Simulation summary

With r2SCAN, we obtain for the 11 O atoms (those within 4 Å of the defect) at an O vacancy (charge +2; the missing O was bonded to 2 In and 2 Zn; nearest metals Zn at 2.0 Å, In at 2.2 Å, In at 2.5 Å, Zn at 2.6 Å and Ga at 3.1 Å) in InGaZnO4 (amorphous) (remark: not checked against measurements; a learned potential made the glass; includes a lasting rearrangement of the glass; without the cell's charged background, about 0.2 eV higher per unit of positive charge) an average initial-state O 1s core-level binding energy shift relative to the same atoms in the defect-free structure of 0.27 eV.

Calculations on the 12 O atoms (those within 4 Å of the defect) at an O vacancy holding one H (charge -1; as H on metal; the missing O was bonded to 2 In and 1 Ga; nearest metals In at 1.8 Å, In at 2.2 Å, Ga at 2.9 Å, Ga at 3.2 Å and Ga at 3.2 Å) in a-In-Ga-O (cation ratio In:Ga = 2:1) with r2SCAN (remark: not checked against measurements; a learned potential made the glass; it may ionize in a larger cell; metals trap two of the electrons, and in HSE06 such forms are almost never as stable as charge +1; without the cell's charged background, about 0.2 eV higher per unit of positive charge) yield an average initial-state O 1s core-level binding energy shift relative to the same atoms in the defect-free structure of 0.06 eV.

With PBEsol on HSE06 geometries, we obtain for the model's 3 O atoms bonded to four Al in the amorphous Al2O3 in a stack of In0.5Ga0.5As(110)–Al2O3 interface structure (remark: atoms' shifts narrowly missed their lab check; one small model of the interface; the alloy is an ordered stand-in) an average initial-state binding-energy shift ΔEB of the O 1s level from its mean in the interior of the amorphous Al2O3 of 0.22 eV, a minimum O 1s binding energy shift without final-state screening, measured from the average line inside the amorphous Al2O3 of -0.06 eV and a highest initial-state O 1s CLS from the average line in the interior of the amorphous Al2O3 of 0.42 eV.

With r2SCAN, we obtain for the 17 O atoms (those within 4 Å of the defect) at an O vacancy holding two H (charge 0; as two H on metals; the missing O was bonded to 4 Zn; nearest metals Zn at 1.9 Å, Zn at 2.0 Å, Zn at 2.1 Å, Zn at 2.1 Å and Zn at 3.7 Å) in amorphous phase of In-Ga-Zn-O with 1:1:4 cation stoichiometry (remark: not checked against measurements; a learned potential made the glass; includes a lasting rearrangement of the glass) an average initial-state O 1s core-level binding energy shift relative to the same atoms in the defect-free structure of -0.06 eV.

With r2SCAN, we obtain for the 12 O atoms (those within 4 Å of the defect) at an O vacancy (charge +2; the missing O was bonded to 4 Ga; nearest metals Ga at 2.2 Å, Ga at 2.2 Å, Ga at 2.5 Å, Ga at 2.7 Å and Ga at 3.5 Å) in a-In-Ga-O (cation ratio In:Ga = 1:5) (remark: not checked against measurements; a learned potential made the glass; without the cell's charged background, about 0.2 eV higher per unit of positive charge) an average initial-state O 1s core-level binding energy shift relative to the same atoms in the defect-free structure of 0.17 eV.

Calculations on the 15 O atoms (those within 4 Å of the defect) at an O vacancy holding two H (charge 0; as two H on metals; the missing O was bonded to 3 In; nearest metals In at 2.0 Å, In at 2.1 Å, In at 2.3 Å, In at 2.8 Å and In at 3.3 Å) in a-In-Zn-O (cation ratio In:Zn = 5:1) with r2SCAN (remark: not checked against measurements; a learned potential made the glass) yield an average initial-state O 1s core-level binding energy shift relative to the same atoms in the defect-free structure of -0.01 eV.

Calculations on the model's 2 O atoms bonded to two Al and one Zn in the amorphous Al2O3 in a stack of non-crystalline Al2O3 layer over a non-crystalline InGa3Zn2O8 underlayer with PBEsol on HSE06 geometries (remark: atoms' shifts narrowly missed their lab check; one small model of the interface; includes this model's interface dipole) yield an average initial-state binding-energy shift ΔEB of the O 1s level from its mean in the interior of the amorphous InGa3Zn2O8 of -0.83 eV, a minimum O 1s binding energy shift without final-state screening, measured from the average line inside the amorphous InGa3Zn2O8 of -0.95 eV and a highest initial-state O 1s CLS from the average line in the interior of the amorphous InGa3Zn2O8 of -0.70 eV.

Calculations on the model's 5 O atoms bonded to three Zn and one Hf in the amorphous InGaZn4O7 in a stack of non-crystalline HfO2 layer over a non-crystalline InGaZn4O7 underlayer with PBEsol on HSE06 geometries (remark: atoms' shifts narrowly missed their lab check; one small model of the interface) yield an average initial-state binding-energy shift ΔEB of the O 1s level from its mean in the interior of the amorphous InGaZn4O7 of -0.24 eV, a minimum O 1s binding energy shift without final-state screening, measured from the average line inside the amorphous InGaZn4O7 of -0.66 eV and a highest initial-state O 1s CLS from the average line in the interior of the amorphous InGaZn4O7 of 0.05 eV.

Calculations on the 11 non-hydroxyl O atoms (those within 4 Å of the defect) at interstitial H (charge +1; as a hydroxyl; nearest metals Ga at 2.5 Å, Zn at 2.6 Å, Zn at 2.6 Å, Zn at 2.7 Å and Zn at 2.7 Å) in amorphous In-Ga-Zn oxide (In:Ga:Zn = 1:3:2) with r2SCAN (remark: not checked against measurements; a learned potential made the glass; without the cell's charged background, about 0.2 eV higher per unit of positive charge) yield an average initial-state O 1s core-level binding energy shift relative to the same atoms in the defect-free structure of 0.14 eV.

Calculations on the 13 O atoms (those within 4 Å of the defect) at an O vacancy holding one H (charge +1; as H on metal; the missing O was bonded to 2 Ga and 1 Zn; nearest metals Ga at 1.7 Å, Zn at 2.9 Å, Ga at 3.0 Å, Zn at 3.4 Å and Zn at 3.4 Å) in amorphous Ga-Zn oxide (Ga:Zn = 1:2) with r2SCAN (remark: not checked against measurements; a learned potential made the glass; without the cell's charged background, about 0.2 eV higher per unit of positive charge) yield an average initial-state O 1s core-level binding energy shift relative to the same atoms in the defect-free structure of -0.22 eV.

Calculations on the model's 14 O atoms bonded to two Al and one Ti in the amorphous Al2O3 in a stack of a-Al2O3 between two TiN(001) contacts (5.2 extra O/nm²) with PBEsol on r2SCAN geometries (remark: atoms' shifts narrowly missed their lab check; one small model of the interface; the stack has a lower, rebuilt form; the shift's zero is unsure by a few tenths of an eV) yield a mean O 1s binding energy shift in the initial-state approximation, relative to the average binding energy in amorphous Al2O3 at 3–5.5 Å from the metal of 0.54 eV, an O 1s ΔBE (initial state, min) vs. the a-Al2O3 average at 3–5.5 Å from the metal of 0.38 eV and a highest oxygen 1s core-level binding-energy shift (initial state) from the average over the amorphous Al2O3 region 3 to 5.5 Å from the metal of 0.80 eV.

Calculations on the 90 O atoms in amorphous In-Zn oxide (In:Zn = 1:1) (defect-free, quenched sample 1) with r2SCAN (remark: not checked against measurements; a learned potential made the glass) yield an average initial-state O 1s binding energy shift of the 9 atoms bonded to 1 In and 3 Zn, relative to the average over all O atoms of 0.16 eV and an initial-state ΔBE(O 1s), avg. of the 5 atoms bonded to 4 Zn vs. avg. of all O of 0.16 eV.

With r2SCAN, we obtain for the 11 O atoms (those within 4 Å of the defect) at an O vacancy (charge 0; the missing O was bonded to 1 Ga and 2 Zn; nearest metals Zn at 1.3 Å, Ga at 1.8 Å, Zn at 2.8 Å, Ga at 3.0 Å and Zn at 3.1 Å) in amorphous Ga-Zn oxide (Ga:Zn = 2:1) (remark: not checked against measurements; a learned potential made the glass; includes a lasting rearrangement of the glass) an average initial-state O 1s core-level binding energy shift relative to the same atoms in the defect-free structure of 0.01 eV.

With PBEsol on HSE06+D3(BJ) geometries, we obtain for the model's 9 O atoms bonded to two Hf in the amorphous HfO2 in a stack of a-HfO2/ML-MoS2 (remark: atoms' shifts narrowly missed their lab check; one small model of the interface) an average initial-state binding-energy shift ΔEB of the O 1s level from its mean in the interior of the amorphous HfO2 of -0.53 eV, a minimum O 1s binding energy shift without final-state screening, measured from the average line inside the amorphous HfO2 of -0.70 eV and a highest initial-state O 1s CLS from the average line in the interior of the amorphous HfO2 of -0.31 eV.

With r2SCAN, we obtain for the 12 non-hydroxyl O atoms (those within 4 Å of the defect) at interstitial H (charge -1; as a hydroxyl; nearest metals Zn at 2.6 Å, In at 2.7 Å, In at 2.8 Å, Zn at 2.9 Å and In at 3.1 Å) in amorphous In-Zn oxide (In:Zn = 2:1) (remark: not checked against measurements; a learned potential made the glass; it may ionize in a larger cell; metals trap two of the electrons, and in HSE06 such forms are almost never as stable as charge +1; without the cell's charged background, about 0.2 eV higher per unit of positive charge) an average initial-state O 1s core-level binding energy shift relative to the same atoms in the defect-free structure of -0.13 eV.

Calculations on the model's 5 O atoms bonded to one C and one Si in the amorphous SiO2 in a stack of SiO2 layer on the 4H-SiC(11-20) surface with PBEsol on HSE06 geometries (remark: atoms' shifts narrowly missed their lab check; one small model of the interface) yield an average initial-state binding-energy shift ΔEB of the O 1s level from its mean in the interior of the amorphous SiO2 of 0.44 eV, a minimum O 1s binding energy shift without final-state screening, measured from the average line inside the amorphous SiO2 of 0.36 eV and a highest initial-state O 1s CLS from the average line in the interior of the amorphous SiO2 of 0.59 eV.